Computed values

At the r2SCAN+rVV10 level, the (010) facet of CsTe₃TmZn [Cmcm] (terminated by Cs over 2 Te) (remark: 4f levels left out) shows an isotropic surface stress f (tensile positive) of -0.1 N/m. According to r2SCAN+rVV10, the (101) facet of Ag₂CdSiTe₄ [I4̄2m] (terminated by a half-occupied layer of Cd over Te, from the bulk band edges) has a VBM depth below vacuum of 5.14 eV. According to HSE06, the (001) facet of CuIn₃P₂S₂ [P4̄m2] (terminated by a half-occupied layer of Cu over S, from the bulk band edges) has a VBM depth below vacuum of 5.75 eV. At the r2SCAN+rVV10 with HSE06 band edges level, Er_Cd in Ag₂CdGeSe₃Te [Cm] (remark: 4f levels left out) shows a (0/+) thermodynamic transition level above the valence band edge of 0.69 eV and a (0/+) thermodynamic transition level below the conduction band edge of 0.01 eV. At the HSE06 level, Mn₂O₆Pd [P3̄1m] shows a calculated band gap of the monolayer of 3.57 eV. At the r2SCAN+rVV10 with HSE06 band edges level, V_Sb in Br₂LaS₂Sb [P2₁/c] (Wyckoff site 4e at 0.23, 0.66, 0.95, growth conditions giving the lowest defect formation energy) shows a defect formation energy ΔHD,q (q = +1, EF = EV) of 0.48 eV, a defect formation energy ΔHD,q (q = 0, EF = EV) of 1.86 eV, a defect formation energy ΔHD,q (q = -1, EF = EV) of 2.37 eV and a defect formation energy ΔHD,q (q = -3, EF = EV) of 6.65 eV. At the r2SCAN+U level, a random substitutional alloy of Ni₀.₃₃₃Ca₀.₆₆₇Nb₂O₆ [Pbcn] shows a V/N of 12.2 A^3/atom. At the r2SCAN level, the (010) surface of ErNiB4 [Pbam] (ending in 2 B over Er) shows an outward shift δz of outer B atoms with respect to mid-slab of -0.06 angstrom.